| Formula | Space group | Method | Result |
|---|---|---|---|
| monoclinic C10H8BrNO3 | P2_1 | r2SCAN+rVV10 | hole mass (along b) 1.8 m_e; hole mass (at 12° from a) 5.5 m_e; hole mass (at 12° from the normal to the ab plane) 12 m_e |
| monoclinic CeGeSe4Tl2 | P2/m | r2SCAN+rVV10 | hole mass (at 6° from [101]) 0.41 m_e; hole mass (along b) 0.44 m_e; hole mass (along [10−1]) 3.4 m_e |
| trigonal rubidium chromium tungsten oxide (RbCrW2O8) | P-3m1 | r2SCAN+U | hole mass (in the ab plane) 3.4 m_e |
| MgCrP4O12 | C2/c | r2SCAN+U | hole mass (along c) 17 m_e; hole mass (along b) 27 m_e |
| monoclinic radium strontium uranium oxide (Ra2SrUO6) | P2_1/c | DFT (r2SCAN) | hole mass (at 7° from the normal to the ab plane) 2.7 m_e; hole mass (at 7° from a) 4.6 m_e; hole mass (along b) 4.7 m_e |
| rhombohedral cesium potassium nickel chloride (CsKNi2Cl8) | R-3 | r2SCAN+U+rVV10 | hole mass (in the ab plane) 4.8 m_e; hole mass (along c) 17 m_e |
| KAuTe | Pmma | r2SCAN+rVV10 | hole mass (along a) 0.39 m_e; hole mass (along b) 0.57 m_e; hole mass (along c) 0.67 m_e |
| orthorhombic C15H14F2N2O | P2_12_12 | r2SCAN+rVV10 | hole mass (along c) 3.3 m_e; hole mass (along a) 19 m_e |